Relaxed structures from a DFT study of As on Se's site in free-standing monolayer GaSe

They can include metastable forms and reference structures, such as a clean host or a free molecule. Learned potentials proposed many of the starting structures, and made any amorphous part.

A slab (AsGa72Se71, charge +2, net moment 1 μB), relaxed in r2SCAN+rVV10:
144
Lattice="22.5035 0 0 -11.2517 19.4886 0 0 0 21" pbc="T T F"
Se 7.504 2.167 8.11
Se 11.251 2.166 8.104
Se 14.999 2.164 8.1
Se 5.629 5.416 8.114
Se 9.373 5.407 8.132
Se 13.13 5.407 8.129
Se 16.875 5.417 8.106
Se -3.75 8.666 8.105
Se 0.002 8.663 8.121
Se 3.752 8.665 8.11
Se 7.494 8.662 8.133
Se 15.011 8.664 8.126
Se -5.626 11.91 8.105
Se -1.879 11.902 8.139
Se 1.881 11.902 8.134
Se 5.626 11.91 8.106
Se 9.373 11.916 8.129
Se 13.133 11.917 8.125
Se -7.498 15.156 8.107
Se -3.759 15.158 8.143
Se 3.76 15.158 8.129
Se 7.499 15.156 8.102
Se 11.253 15.154 8.107
Se -5.624 18.407 8.124
Se -1.879 18.415 8.139
Se 1.88 18.414 8.13
Se 5.624 18.405 8.112
Se 0.007 2.167 8.231
Se 3.771 2.165 8.174
Se 18.737 2.165 8.176
Se -1.879 5.432 8.18
Se 1.885 5.432 8.174
Se 11.253 8.662 8.159
Se 0.001 15.158 8.164
Se -9.362 18.392 8.176
Se 9.368 18.392 8.172
Ga 7.495 0.014 9.289
Ga 11.255 0.014 9.28
Ga 15.009 0.01 9.28
Ga 9.381 3.235 9.28
Ga 13.124 3.233 9.274
Ga 1.914 3.27 9.294
Ga 5.668 3.269 9.299
Ga 16.832 3.27 9.288
Ga 20.603 3.265 9.286
Ga 0.006 6.53 9.31
Ga 3.79 6.524 9.298
Ga 7.499 6.495 9.282
Ga 11.252 6.48 9.273
Ga 15.006 6.497 9.274
Ga 18.713 6.525 9.292
Ga -1.88 9.731 9.287
Ga 1.883 9.735 9.288
Ga -5.615 9.754 9.278
Ga 5.616 9.756 9.28
Ga 9.363 9.754 9.274
Ga 13.144 9.755 9.273
Ga -7.488 12.996 9.278
Ga -3.762 12.983 9.282
Ga 0.003 12.975 9.28
Ga 3.762 12.988 9.28
Ga 7.487 12.998 9.276
Ga 11.254 12.995 9.276
Ga -5.641 16.242 9.288
Ga -1.887 16.25 9.28
Ga 5.638 16.241 9.281
Ga 9.372 16.192 9.289
Ga 13.13 16.193 9.293
Ga 1.894 16.25 9.278
Ga -7.473 19.477 9.311
Ga 7.473 19.471 9.302
Ga 11.254 19.453 9.287
Ga 7.497 0.013 11.723
Ga 11.256 0.014 11.714
Ga 15.008 0.01 11.714
Ga 9.385 3.235 11.713
Ga 13.12 3.233 11.708
Ga 5.68 3.268 11.727
Ga 16.82 3.268 11.715
Ga 0.005 6.525 11.739
Ga 3.795 6.535 11.726
Ga 7.502 6.496 11.718
Ga 11.253 6.481 11.711
Ga 15.003 6.498 11.711
Ga 18.707 6.536 11.719
Ga -1.881 9.734 11.721
Ga 1.883 9.737 11.722
Ga -5.617 9.758 11.711
Ga 5.618 9.76 11.714
Ga 9.364 9.754 11.712
Ga 13.143 9.754 11.71
Ga -7.486 12.992 11.711
Ga -3.762 12.983 11.716
Ga 0.003 12.976 11.718
Ga 3.762 12.989 11.714
Ga 7.485 12.995 11.71
Ga 11.254 12.993 11.712
Ga -5.64 16.24 11.722
Ga -1.886 16.249 11.719
Ga 1.893 16.25 11.715
Ga 5.636 16.24 11.715
Ga 9.365 16.183 11.717
Ga 13.137 16.183 11.72
Ga -7.477 19.479 11.74
Ga 7.477 19.473 11.73
Ga 1.952 3.294 11.785
Ga 20.558 3.29 11.784
Ga 11.253 19.405 11.782
As 0.001 2.166 12.561
Se 11.254 8.663 12.825
Se 0.003 15.159 12.833
Se 3.809 2.169 12.877
Se 7.523 2.167 12.9
Se 11.254 2.167 12.886
Se 14.983 2.164 12.892
Se 18.694 2.168 12.859
Se 5.641 5.423 12.899
Se 9.379 5.408 12.86
Se 13.129 5.407 12.855
Se 16.864 5.421 12.89
Se -1.906 5.463 12.863
Se 1.907 5.463 12.876
Se -3.76 8.679 12.897
Se 0.001 8.676 12.898
Se 3.761 8.681 12.899
Se 7.498 8.667 12.859
Se 15.008 8.665 12.859
Se -5.628 11.908 12.887
Se -1.879 11.906 12.863
Se 1.882 11.908 12.867
Se 5.627 11.912 12.886
Se 9.372 11.915 12.856
Se 13.133 11.913 12.861
Se -7.492 15.14 12.897
Se 7.49 15.143 12.893
Se 11.251 15.142 12.892
Se -3.755 15.155 12.86
Se 3.757 15.157 12.865
Se -9.35 18.355 12.868
Se -5.614 18.4 12.896
Se -1.873 18.413 12.862
Se 1.878 18.412 12.863
Se 5.614 18.4 12.891
Se 9.35 18.355 12.862

A slab (AsGa72Se71, charge +1), relaxed in r2SCAN+rVV10:
144
Lattice="22.5035 0 0 -11.2517 19.4886 0 0 0 21" pbc="T T F"
Se 7.508 2.163 8.113
Se 11.252 2.164 8.116
Se 14.995 2.163 8.113
Se 5.635 5.418 8.109
Se 9.379 5.414 8.114
Se 13.125 5.413 8.114
Se 16.869 5.418 8.109
Se -3.752 8.669 8.113
Se 0 8.669 8.121
Se 3.752 8.668 8.113
Se 7.503 8.663 8.114
Se 11.252 8.661 8.108
Se 15.001 8.663 8.114
Se -5.625 11.91 8.116
Se -1.875 11.909 8.122
Se 1.875 11.909 8.122
Se 5.625 11.91 8.116
Se 9.376 11.907 8.114
Se 13.128 11.907 8.114
Se 11.252 15.147 8.109
Se -7.495 15.152 8.113
Se -3.75 15.158 8.122
Se 0 15.157 8.118
Se 3.751 15.158 8.122
Se 7.496 15.153 8.113
Se -5.619 18.402 8.121
Se -1.875 18.405 8.122
Se 1.876 18.405 8.122
Se 5.619 18.402 8.121
Se 0.001 2.165 8.24
Se 3.771 2.162 8.175
Se 18.733 2.163 8.182
Se -1.883 5.432 8.182
Se 1.883 5.432 8.176
Se -9.364 18.389 8.179
Se 9.364 18.389 8.179
Ga 7.51 0.002 9.285
Ga 11.252 0.001 9.28
Ga 14.994 0.002 9.285
Ga 1.913 3.269 9.291
Ga 5.674 3.272 9.292
Ga 9.383 3.251 9.276
Ga 13.12 3.251 9.277
Ga 16.827 3.273 9.293
Ga 20.596 3.267 9.292
Ga 0.002 6.536 9.308
Ga 3.796 6.525 9.293
Ga 7.513 6.502 9.276
Ga 11.252 6.501 9.274
Ga 14.991 6.503 9.277
Ga 18.706 6.527 9.293
Ga 5.633 9.748 9.276
Ga 9.381 9.741 9.274
Ga 13.123 9.742 9.274
Ga 16.871 9.748 9.277
Ga -1.881 9.75 9.285
Ga 1.882 9.75 9.285
Ga -3.752 12.991 9.28
Ga 0 12.995 9.282
Ga 3.752 12.991 9.28
Ga 7.501 12.984 9.276
Ga 11.252 12.979 9.277
Ga 15.003 12.984 9.276
Ga -5.623 16.232 9.285
Ga -1.873 16.239 9.282
Ga 1.873 16.239 9.282
Ga 5.623 16.231 9.285
Ga 9.373 16.185 9.293
Ga 13.131 16.185 9.292
Ga 11.252 19.447 9.292
Ga -7.466 19.469 9.307
Ga 7.467 19.467 9.308
Ga 7.512 0.001 11.718
Ga 11.252 0.001 11.712
Ga 14.992 0.001 11.718
Ga 5.685 3.271 11.719
Ga 9.387 3.252 11.709
Ga 13.115 3.252 11.71
Ga 16.815 3.272 11.719
Ga 0.002 6.532 11.735
Ga 3.8 6.536 11.719
Ga 7.515 6.504 11.71
Ga 11.251 6.501 11.706
Ga 14.988 6.504 11.711
Ga 18.701 6.538 11.719
Ga 9.381 9.741 11.706
Ga 13.122 9.741 11.706
Ga -1.882 9.753 11.718
Ga 1.882 9.753 11.718
Ga 5.635 9.752 11.709
Ga 16.868 9.752 11.71
Ga -3.751 12.992 11.712
Ga 0 12.996 11.713
Ga 3.751 12.992 11.712
Ga 7.499 12.98 11.71
Ga 11.252 12.976 11.71
Ga 15.004 12.98 11.71
Ga -5.622 16.23 11.718
Ga -1.872 16.238 11.713
Ga 1.872 16.238 11.713
Ga 5.622 16.23 11.718
Ga 9.366 16.176 11.719
Ga 13.137 16.175 11.718
Ga -7.47 19.472 11.734
Ga 7.47 19.469 11.735
Ga 1.95 3.29 11.781
Ga 20.555 3.29 11.787
Ga 11.253 19.403 11.785
As 0.001 2.165 12.562
Se 3.811 2.167 12.864
Se 7.525 2.164 12.885
Se 11.251 2.165 12.872
Se 14.977 2.164 12.887
Se 18.691 2.167 12.862
Se 5.646 5.424 12.89
Se 9.382 5.415 12.869
Se 13.121 5.415 12.869
Se 16.857 5.425 12.891
Se -1.907 5.466 12.861
Se 1.908 5.464 12.864
Se -3.762 8.684 12.887
Se 0 8.681 12.892
Se 3.762 8.683 12.886
Se 7.506 8.665 12.869
Se 11.252 8.661 12.871
Se 14.997 8.665 12.869
Se -5.626 11.909 12.872
Se -1.875 11.914 12.875
Se 1.876 11.914 12.875
Se 5.626 11.909 12.872
Se 9.375 11.903 12.869
Se 13.128 11.903 12.87
Se -7.488 15.136 12.886
Se 7.488 15.136 12.886
Se 11.252 15.134 12.89
Se -3.747 15.155 12.875
Se 0 15.157 12.877
Se 3.747 15.155 12.875
Se -9.347 18.352 12.863
Se -5.608 18.395 12.891
Se -1.871 18.404 12.875
Se 1.872 18.404 12.875
Se 5.608 18.395 12.892
Se 9.348 18.352 12.863

A slab (AsGa72Se71, net moment 1 μB), relaxed in r2SCAN+rVV10:
144
Lattice="22.5035 0 0 -11.2517 19.4886 0 0 0 21" pbc="T T F"
Se 3.755 2.164 8.146
Se 7.503 2.165 8.117
Se 11.252 2.164 8.112
Se 15.001 2.164 8.115
Se 18.75 2.164 8.148
Se -1.875 5.418 8.148
Se 1.876 5.418 8.146
Se 5.625 5.413 8.12
Se 9.376 5.413 8.111
Se 13.128 5.413 8.111
Se 16.879 5.413 8.118
Se -3.75 8.664 8.116
Se 0.001 8.658 8.129
Se 3.751 8.663 8.117
Se 7.501 8.662 8.111
Se 11.252 8.662 8.107
Se 15.003 8.662 8.111
Se -5.624 11.911 8.112
Se -1.874 11.909 8.118
Se 1.875 11.909 8.118
Se 5.625 11.91 8.111
Se 9.377 11.91 8.111
Se 13.128 11.91 8.111
Se -7.499 15.157 8.116
Se -3.751 15.159 8.118
Se 0 15.158 8.115
Se 3.752 15.159 8.117
Se 7.5 15.157 8.116
Se 11.252 15.159 8.119
Se -9.372 18.404 8.147
Se -5.629 18.408 8.13
Se -1.876 18.406 8.118
Se 1.877 18.406 8.117
Se 5.629 18.408 8.128
Se 9.374 18.404 8.147
Se 0.001 2.166 8.226
Ga 7.504 0.002 9.282
Ga 11.252 0.001 9.275
Ga 15.001 0.002 9.281
Ga 9.379 3.249 9.273
Ga 13.125 3.249 9.272
Ga 1.904 3.264 9.327
Ga 5.639 3.252 9.289
Ga 16.865 3.253 9.287
Ga 20.603 3.263 9.327
Ga 0.001 6.502 9.305
Ga 3.761 6.505 9.288
Ga 7.504 6.498 9.274
Ga 11.252 6.497 9.269
Ga 15.001 6.497 9.273
Ga 18.743 6.506 9.288
Ga -5.627 9.746 9.272
Ga -1.877 9.745 9.282
Ga 1.878 9.745 9.282
Ga 5.628 9.746 9.272
Ga 9.378 9.744 9.269
Ga 13.127 9.744 9.269
Ga -7.5 12.99 9.273
Ga -3.751 12.992 9.275
Ga 0 12.993 9.276
Ga 3.752 12.992 9.275
Ga 7.501 12.99 9.272
Ga 11.252 12.99 9.273
Ga -5.626 16.238 9.282
Ga -1.874 16.24 9.277
Ga 1.875 16.24 9.276
Ga 5.627 16.238 9.281
Ga 9.374 16.227 9.287
Ga 13.131 16.227 9.288
Ga -7.496 19.487 9.305
Ga 7.496 19.485 9.303
Ga 11.253 19.458 9.328
Ga 3.756 -0.002 11.736
Ga 7.507 0.001 11.714
Ga 11.252 0 11.707
Ga 14.998 0.001 11.713
Ga 9.384 3.249 11.704
Ga 13.12 3.249 11.703
Ga 5.65 3.251 11.718
Ga 16.853 3.252 11.716
Ga 0.001 6.501 11.736
Ga 3.766 6.516 11.718
Ga 7.506 6.499 11.705
Ga 11.252 6.498 11.7
Ga 14.998 6.499 11.705
Ga 18.737 6.516 11.717
Ga -1.878 9.748 11.713
Ga 1.879 9.748 11.713
Ga 5.63 9.75 11.704
Ga 9.379 9.744 11.7
Ga 13.126 9.743 11.7
Ga -5.63 9.75 11.704
Ga -7.498 12.986 11.704
Ga -3.75 12.992 11.707
Ga 0 12.994 11.708
Ga 3.751 12.992 11.706
Ga 7.499 12.986 11.704
Ga 11.252 12.987 11.705
Ga -5.624 16.236 11.714
Ga -1.873 16.24 11.708
Ga 1.874 16.24 11.707
Ga 5.625 16.236 11.713
Ga 9.367 16.218 11.717
Ga 13.137 16.217 11.717
Ga 7.497 19.486 11.734
Ga 1.909 3.267 11.783
Ga 20.596 3.268 11.785
Ga 11.253 19.45 11.784
As 0 2.166 12.734
Se 3.799 2.166 12.893
Se 7.521 2.166 12.875
Se 11.252 2.166 12.866
Se 14.982 2.166 12.874
Se 18.705 2.166 12.889
Se 5.637 5.42 12.873
Se 9.381 5.415 12.863
Se 13.123 5.415 12.862
Se 16.867 5.42 12.873
Se -1.9 5.456 12.89
Se 1.9 5.454 12.892
Se -3.76 8.679 12.874
Se 0 8.675 12.878
Se 3.761 8.679 12.874
Se 7.505 8.665 12.863
Se 11.252 8.662 12.861
Se 14.999 8.664 12.862
Se -5.626 11.91 12.866
Se -1.875 11.914 12.869
Se 1.876 11.914 12.868
Se 5.626 11.91 12.866
Se 9.376 11.906 12.862
Se 13.128 11.905 12.863
Se -7.491 15.14 12.875
Se 7.491 15.141 12.874
Se 11.252 15.145 12.873
Se -3.746 15.156 12.869
Se 0.001 15.158 12.868
Se 3.747 15.156 12.868
Se -9.352 18.364 12.891
Se -5.614 18.399 12.878
Se -1.871 18.404 12.869
Se 1.872 18.404 12.868
Se 5.615 18.399 12.877
Se 9.353 18.364 12.89

A slab (AsGa72Se71, charge +1), relaxed in HSE06:
144
Lattice="22.6561 0 0 -11.328 19.6207 0 0 0 21" pbc="T T F"
Se 7.559 2.178 8.11
Se 11.329 2.179 8.111
Se 15.098 2.179 8.11
Se 5.673 5.455 8.105
Se 9.443 5.451 8.109
Se 13.214 5.451 8.11
Se 16.984 5.455 8.106
Se -3.778 8.726 8.11
Se 0 8.726 8.116
Se 3.778 8.727 8.11
Se 7.554 8.722 8.109
Se 11.328 8.72 8.105
Se 15.103 8.722 8.11
Se -5.663 11.991 8.111
Se -1.888 11.99 8.117
Se 1.888 11.99 8.117
Se 5.663 11.991 8.111
Se 9.44 11.988 8.109
Se 13.217 11.988 8.109
Se -7.547 15.256 8.11
Se -3.776 15.261 8.117
Se 0 15.261 8.114
Se 3.776 15.261 8.118
Se 7.548 15.256 8.11
Se 11.328 15.251 8.106
Se -5.659 18.528 8.116
Se -1.888 18.531 8.117
Se 1.889 18.531 8.118
Se 5.66 18.528 8.117
Se 0.001 2.18 8.188
Se 3.796 2.177 8.159
Se 18.862 2.178 8.164
Se -1.895 5.467 8.163
Se 1.895 5.468 8.159
Se -9.428 18.516 8.162
Se 9.428 18.516 8.163
Ga 7.56 0.002 9.272
Ga 11.328 0.002 9.27
Ga 15.096 0.002 9.273
Ga 1.914 3.285 9.255
Ga 5.707 3.292 9.277
Ga 9.448 3.274 9.265
Ga 13.209 3.274 9.266
Ga 16.949 3.293 9.28
Ga 20.746 3.284 9.257
Ga 7.564 6.547 9.265
Ga 11.328 6.545 9.263
Ga 15.092 6.547 9.265
Ga 0.001 6.574 9.29
Ga 3.817 6.566 9.278
Ga 18.838 6.567 9.279
Ga -1.894 9.816 9.273
Ga 1.894 9.817 9.272
Ga 5.671 9.815 9.265
Ga 9.444 9.808 9.263
Ga 13.212 9.808 9.263
Ga 16.985 9.815 9.265
Ga -3.777 13.08 9.269
Ga 0 13.083 9.271
Ga 3.778 13.08 9.269
Ga 7.552 13.072 9.265
Ga 11.328 13.067 9.265
Ga 15.104 13.072 9.265
Ga -5.661 16.343 9.272
Ga -1.886 16.349 9.271
Ga 1.886 16.349 9.271
Ga 5.662 16.343 9.273
Ga 9.438 16.302 9.279
Ga 13.218 16.302 9.278
Ga -7.522 19.604 9.29
Ga 7.522 19.603 9.291
Ga 11.329 19.593 9.257
Ga 7.563 0.002 11.73
Ga 11.328 0.002 11.726
Ga 15.093 0.002 11.731
Ga 5.723 3.293 11.729
Ga 9.452 3.275 11.723
Ga 13.204 3.275 11.724
Ga 16.932 3.294 11.731
Ga 7.568 6.549 11.723
Ga 11.328 6.546 11.72
Ga 15.088 6.549 11.724
Ga 0.001 6.573 11.74
Ga 3.826 6.58 11.729
Ga 18.83 6.581 11.73
Ga -1.895 9.819 11.73
Ga 1.895 9.819 11.73
Ga 5.675 9.818 11.723
Ga 9.445 9.808 11.72
Ga 13.211 9.808 11.72
Ga 16.982 9.819 11.723
Ga -3.777 13.08 11.726
Ga 0 13.084 11.727
Ga 3.778 13.08 11.726
Ga 7.55 13.068 11.723
Ga 11.328 13.063 11.724
Ga 15.106 13.068 11.723
Ga -5.66 16.341 11.73
Ga -1.885 16.349 11.727
Ga 1.885 16.349 11.727
Ga 5.66 16.34 11.731
Ga 9.431 16.287 11.73
Ga 13.226 16.287 11.73
Ga -7.523 19.605 11.74
Ga 7.524 19.604 11.742
Ga 1.982 3.324 11.779
Ga 20.675 3.324 11.785
Ga 11.328 19.513 11.783
As 0 2.18 12.499
Se 3.832 2.183 12.872
Se 7.575 2.18 12.89
Se 11.328 2.181 12.881
Se 15.081 2.18 12.892
Se 18.823 2.183 12.872
Se -1.918 5.499 12.872
Se 1.919 5.497 12.872
Se 5.683 5.461 12.893
Se 9.446 5.453 12.877
Se 13.21 5.453 12.878
Se 16.973 5.462 12.895
Se -3.787 8.741 12.891
Se 0 8.735 12.894
Se 3.787 8.74 12.89
Se 7.557 8.724 12.877
Se 11.328 8.72 12.879
Se 15.099 8.724 12.878
Se -5.664 11.99 12.881
Se -1.888 11.994 12.882
Se 1.888 11.994 12.882
Se 5.665 11.99 12.88
Se 9.439 11.984 12.877
Se 13.217 11.984 12.878
Se -7.54 15.241 12.891
Se 7.54 15.241 12.891
Se 11.328 15.238 12.894
Se -3.773 15.259 12.882
Se 0 15.261 12.884
Se 3.773 15.259 12.882
Se -9.413 18.48 12.872
Se -5.651 18.523 12.894
Se -1.885 18.529 12.882
Se 1.885 18.529 12.882
Se 5.651 18.523 12.895
Se 9.414 18.48 12.873

A slab (AsGa72Se71, charge -1), relaxed in r2SCAN+rVV10:
144
Lattice="22.5035 0 0 -11.2517 19.4886 0 0 0 21" pbc="T T F"
Se 3.734 2.168 8.029
Se 7.496 2.165 8.002
Se 11.252 2.165 7.997
Se 15.008 2.165 8.001
Se 18.771 2.168 8.031
Se -1.869 5.397 8.031
Se 1.868 5.397 8.034
Se 5.619 5.409 8.003
Se 9.374 5.412 7.996
Se 13.13 5.413 7.996
Se 16.885 5.409 8.004
Se -3.747 8.658 8.001
Se 0.001 8.653 8.01
Se 3.748 8.658 7.999
Se 7.499 8.66 7.995
Se 11.252 8.662 7.993
Se 15.005 8.66 7.996
Se -5.625 11.911 7.995
Se -1.874 11.908 7.999
Se 1.875 11.908 7.999
Se 5.626 11.91 7.995
Se 9.377 11.913 7.995
Se 13.127 11.913 7.996
Se -7.502 15.163 8
Se -3.752 15.16 7.999
Se 0.001 15.158 7.997
Se 3.753 15.16 7.999
Se 7.503 15.163 8.001
Se 11.253 15.166 8.004
Se -9.387 18.42 8.034
Se -5.633 18.411 8.012
Se -1.877 18.407 7.999
Se 1.878 18.407 7.999
Se 5.634 18.411 8.012
Se 9.388 18.419 8.031
Se 0 2.166 8.062
Ga 3.74 0.008 9.191
Ga 7.495 0.001 9.163
Ga 11.252 0 9.156
Ga 15.009 0.001 9.163
Ga 18.765 0.007 9.191
Ga 5.611 3.241 9.171
Ga 9.372 3.245 9.155
Ga 13.133 3.245 9.155
Ga 16.893 3.241 9.17
Ga -3.737 6.488 9.17
Ga -0.002 6.485 9.192
Ga 3.739 6.489 9.171
Ga 7.491 6.49 9.155
Ga 11.252 6.494 9.151
Ga 15.012 6.491 9.156
Ga -5.62 9.742 9.154
Ga -1.872 9.739 9.162
Ga 1.873 9.738 9.162
Ga 5.62 9.742 9.154
Ga 9.374 9.746 9.151
Ga 13.13 9.746 9.151
Ga -7.5 12.999 9.154
Ga -3.75 12.993 9.155
Ga 0.001 12.991 9.156
Ga 3.751 12.993 9.155
Ga 7.501 12.998 9.154
Ga 11.252 13.003 9.156
Ga -5.629 16.246 9.162
Ga -1.876 16.242 9.156
Ga 1.877 16.242 9.156
Ga 5.63 16.246 9.162
Ga -9.376 16.256 9.17
Ga 9.378 16.255 9.17
Ga -0.003 0.012 9.27
Ga -1.867 3.243 9.27
Ga 1.869 3.242 9.267
Ga 3.742 0.01 11.625
Ga 7.499 0 11.595
Ga 11.252 -0.001 11.587
Ga 15.005 0.002 11.595
Ga 18.766 0.004 11.624
Ga 5.612 3.238 11.6
Ga 9.374 3.244 11.586
Ga 13.129 3.245 11.586
Ga 16.893 3.238 11.599
Ga -3.734 6.49 11.599
Ga 0.001 6.485 11.625
Ga 3.734 6.489 11.6
Ga 7.492 6.491 11.586
Ga 11.252 6.495 11.582
Ga 15.012 6.491 11.587
Ga -5.621 9.745 11.585
Ga -1.872 9.742 11.594
Ga 1.875 9.741 11.594
Ga 5.621 9.744 11.585
Ga 9.375 9.745 11.582
Ga 13.129 9.746 11.582
Ga -7.498 12.996 11.585
Ga -3.75 12.993 11.586
Ga 0.001 12.992 11.587
Ga 3.75 12.993 11.587
Ga 7.499 12.995 11.585
Ga 11.252 13.003 11.587
Ga -5.627 16.243 11.594
Ga -1.875 16.241 11.588
Ga 1.877 16.241 11.588
Ga 5.628 16.242 11.594
Ga -9.373 16.257 11.6
Ga 9.374 16.257 11.6
Ga 0.001 0.136 11.712
Ga -1.762 3.181 11.711
Ga 1.759 3.176 11.709
Se 11.252 2.165 12.744
Se 14.992 2.167 12.75
Se 5.628 5.415 12.75
Se 9.378 5.414 12.741
Se 13.126 5.415 12.741
Se -3.755 8.671 12.749
Se 3.757 8.671 12.75
Se 7.502 8.663 12.74
Se 11.252 8.662 12.739
Se 15.003 8.663 12.741
Se -5.625 11.91 12.743
Se -1.875 11.915 12.746
Se 1.876 11.914 12.746
Se 5.626 11.91 12.743
Se 9.376 11.909 12.741
Se 13.128 11.909 12.741
Se -3.746 15.156 12.746
Se 0.001 15.158 12.745
Se 3.747 15.155 12.747
Se -1.871 18.404 12.747
Se 1.873 18.404 12.747
Se 3.775 2.167 12.777
Se 7.512 2.166 12.75
Se 18.729 2.165 12.774
Se -1.887 5.435 12.773
Se 1.888 5.433 12.77
Se 16.876 5.415 12.75
Se 0.001 8.676 12.759
Se -7.495 15.148 12.75
Se 7.496 15.148 12.75
Se 11.252 15.156 12.75
Se -9.364 18.386 12.771
Se -5.614 18.399 12.757
Se 5.615 18.399 12.756
Se 9.365 18.384 12.774
As -0.001 2.167 13.007

A slab (AsGa72Se71, charge -2, net moment 1 μB), relaxed in r2SCAN+rVV10:
144
Lattice="22.5035 0 0 -11.2517 19.4886 0 0 0 21" pbc="T T F"
Se 3.733 2.169 8.035
Se 7.496 2.165 8.004
Se 11.254 2.165 7.997
Se 15.01 2.165 8.004
Se 18.774 2.168 8.035
Se -1.867 5.394 8.035
Se 1.87 5.394 8.034
Se 5.618 5.408 8.007
Se 9.375 5.411 7.998
Se 13.131 5.411 7.998
Se 16.889 5.407 8.007
Se 0.002 8.65 8.017
Se -3.746 8.656 8.004
Se 3.749 8.655 8.005
Se 7.5 8.66 7.998
Se 11.253 8.661 7.995
Se 15.007 8.659 7.998
Se -5.624 11.909 7.997
Se -1.873 11.906 8.003
Se 1.876 11.905 8.003
Se 5.628 11.909 7.997
Se 9.378 11.912 7.998
Se 13.129 11.912 7.998
Se -7.503 15.163 8.004
Se -3.752 15.16 8.003
Se 0.002 15.157 8.002
Se 3.755 15.16 8.003
Se 7.506 15.163 8.004
Se 11.254 15.168 8.007
Se -9.388 18.42 8.035
Se -5.634 18.411 8.016
Se -1.878 18.406 8.003
Se 1.88 18.406 8.003
Se 5.637 18.411 8.017
Se 9.391 18.42 8.034
Se 0.002 2.164 8.07
Ga 3.74 0.007 9.196
Ga 7.495 0.001 9.165
Ga 11.253 0 9.159
Ga 15.01 0.001 9.166
Ga 18.767 0.006 9.196
Ga 5.613 3.241 9.173
Ga 9.374 3.244 9.156
Ga 13.133 3.244 9.156
Ga 16.894 3.241 9.173
Ga -3.736 6.486 9.173
Ga 0.002 6.481 9.196
Ga 3.739 6.486 9.173
Ga 7.494 6.49 9.159
Ga 11.253 6.493 9.153
Ga 15.014 6.49 9.159
Ga -5.619 9.742 9.156
Ga -1.872 9.737 9.166
Ga 1.875 9.737 9.166
Ga 5.623 9.742 9.156
Ga 9.376 9.745 9.153
Ga 13.131 9.745 9.153
Ga -7.499 12.997 9.156
Ga -3.749 12.992 9.159
Ga 0.002 12.99 9.159
Ga 3.753 12.991 9.159
Ga 7.502 12.997 9.156
Ga 11.254 13.003 9.159
Ga -5.629 16.245 9.165
Ga -1.875 16.241 9.159
Ga 1.879 16.241 9.159
Ga 5.632 16.245 9.166
Ga -9.376 16.256 9.173
Ga 9.38 16.256 9.173
Ga 0.001 0.007 9.272
Ga -1.866 3.243 9.271
Ga 1.87 3.245 9.272
Ga 3.738 0.007 11.633
Ga 7.498 -0.001 11.6
Ga 11.253 -0.001 11.594
Ga 15.007 -0.001 11.6
Ga 18.767 0.007 11.633
Ga 5.613 3.238 11.605
Ga 9.377 3.245 11.589
Ga 13.13 3.245 11.589
Ga 16.895 3.238 11.604
Ga -3.733 6.487 11.604
Ga 0.001 6.481 11.633
Ga 3.736 6.486 11.605
Ga 7.493 6.49 11.593
Ga 11.253 6.492 11.587
Ga 15.013 6.49 11.593
Ga -5.622 9.744 11.589
Ga -1.872 9.74 11.6
Ga 1.875 9.741 11.6
Ga 5.625 9.743 11.589
Ga 9.375 9.745 11.587
Ga 13.131 9.745 11.586
Ga -7.498 12.994 11.589
Ga -3.749 12.992 11.594
Ga 0.002 12.99 11.593
Ga 3.752 12.992 11.594
Ga 7.501 12.993 11.589
Ga 11.253 13.003 11.593
Ga -5.626 16.243 11.6
Ga -1.875 16.241 11.594
Ga 1.879 16.241 11.593
Ga 5.63 16.243 11.6
Ga -9.374 16.259 11.605
Ga 9.378 16.258 11.604
Ga 0 0.129 11.714
Ga -1.761 3.182 11.714
Ga 1.764 3.184 11.715
Se 11.254 2.167 12.749
Se 9.379 5.413 12.746
Se 13.127 5.413 12.746
Se 7.504 8.662 12.746
Se 11.253 8.661 12.742
Se 15.003 8.662 12.746
Se -5.626 11.908 12.749
Se 5.629 11.908 12.749
Se 9.378 11.908 12.746
Se 13.129 11.908 12.746
Se 0.002 15.157 12.749
Se 3.776 2.167 12.781
Se 7.513 2.166 12.753
Se 14.994 2.166 12.753
Se 18.731 2.167 12.781
Se -1.888 5.432 12.781
Se 1.89 5.432 12.782
Se 5.627 5.413 12.756
Se 16.879 5.413 12.757
Se -3.755 8.669 12.753
Se 0.002 8.673 12.763
Se 3.759 8.668 12.752
Se -1.874 11.912 12.752
Se 1.877 11.912 12.753
Se -7.496 15.148 12.752
Se 7.499 15.147 12.752
Se -3.746 15.156 12.753
Se 3.75 15.156 12.753
Se 11.254 15.157 12.757
Se -9.365 18.384 12.781
Se -5.615 18.399 12.763
Se -1.872 18.404 12.752
Se 1.874 18.404 12.752
Se 5.617 18.399 12.763
Se 9.368 18.383 12.782
As 0.001 2.164 13.005
